Computed values

We ran r²SCAN+D3(BJ) on ordered GaSe0.5S0.5 in P2_1/m and found that its energy relative to the ordered P2/m structure is 0.869 meV atom⁻¹.
We ran DD-r²SCANH on ordered Cs0.5Rb0.5O in C2 (C2-type order, 62% pairs of dissimilar atoms) and found that its theoretical bandgap is 4.8 eV.
When Ba2ScBiHf2O9 in Cmmm is calculated with SevenNet-0+D3(BJ) (machine-learned potential), the lowest zone-center optical phonon frequency (negative if imaginary) is -210.7 cm⁻¹.
When Ti2CrGa2 intermetallic in P4/mbm is calculated with PET-OMat-S (machine-learned potential), the heat of formation is -0.2 eV per atom.
When orthorhombic PVO4 in Cmcm (↑↑↓↓) is calculated with PBEsol, the theoretical bandgap is 0.0 eV.
When Nb2WRu4Co intermetallic in C2/m is calculated with PET-OMat-S (machine-learned potential), the cell volume per atom is 15 Å³/atom.
When BeHgZn2Se4 in R3m (+3% uniaxial strain along [0001], other dimensions held) is calculated with r2SCAN, the direction-averaged hole mass mh (harmonic mean) is 0.286 m_0, the total energy per atom referenced to zero strain is 7.990 meV atom⁻¹ and the stress along the uniaxial loading direction (positive for tension) is 3.707 GPa.
When FePbTeO6 in P-31m is calculated with r2SCAN, the crystallographic density Dx is 5.983 g/cc, the nearest-neighbor distance averaged over all atoms is 1.958 Å, the unit-cell edge length a is 5.127 Å and the cell length c is 11.86 Å.